First-principles data

DFT-r2SCAN predicts that tetragonal Mn₂BaP₂ (I4/mmm) has a band gap pressure coefficient of -47.4 meV/GPa, a calculated band gap volume deformation potential of 2.59 eV, a calculated a_V (lowest direct gap) of 2.20 eV, a slope of ln(magnetic moment) vs. ln(volume) of 0.44 and an incompressibility K of 54.6 GPa.
DFT-r2SCAN gives Zr5Sn3 (P63/mcm) a compression modulus of 111 GPa.
DFT-r2SCAN predicts that tetragonal CuZr₄ (I4/m) has an average Bader charge of Zr of 0.34 e and an average Bader charge of Cu of -1.35 e.
r2SCAN+rVV10 gives tetragonal TcNaCsO₄ (I4̄) a net magnetic moment μ of 0.00 μ_B/atom.
DFT-r2SCAN predicts that orthorhombic PaTeClO₆ (Imma) has an electron band mass of 1.50 m_0.
DFT-HSE06 predicts that triclinic Fe₇Pb₇F₃₄ (P1̄) has a magnitude of the largest Fe magnetic moment within atomic spheres of 4.09 μB and a magnitude of the largest F magnetic moment within atomic spheres of 0.12 μB.
r2SCAN+rVV10 gives C18H13Cl2NO2 (P-1) an average Bader charge of C of 0.18 e, an average Bader charge of H of 0.07 e, an average Bader charge of O of -1.18 e, an average Bader charge of N of -1.29 e and an average Bader charge of Cl of -0.24 e.
DFT-r2SCAN gives hexagonal Pb₃Zr₅Sb (P6₃/mcm) an average Bader charge of Zr of 1.11 e, an average Bader charge of Pb of -1.47 e and an average Bader charge of Sb of -1.15 e.
DFT-r2SCAN gives monoclinic Sc₂Y₃S₇ (C2/m) an unscreened Drude ħω_p of 2.02 eV, a lowest bare plasma energy over all polarisations of 0.72 eV, a first (lowest) plasmon energy of 1.15 eV, an interband absorption edge of 0.73 eV, a width of the transparent window on the high-energy side of the plasmon of 0.00 eV and a solar absorptance of an opaque sample of 76 %.
GW (G0W0 from r2SCAN) predicts that LiBr·H2O (Cmcm) has a calculated minimum vertical gap between the valence and conduction bands of 7.50 eV, a VBM quasiparticle weight Z of 0.82, a renormalisation factor Z at the conduction-band minimum of 0.86, a calculated E_gap with SO coupling of 7.46 eV and a calculated spin-orbit-corrected direct band-gap energy of 7.46 eV.
DFT-HSE06 predicts that monoclinic Mo₂DySbO₉ (C2/c) (remark: 4f levels left out) has a calculated bandgap of 4.22 eV.
DFT-r2SCAN gives monoclinic PuSrO₂Cl (P2₁/m) an E_f of -3.10 eV atom⁻¹.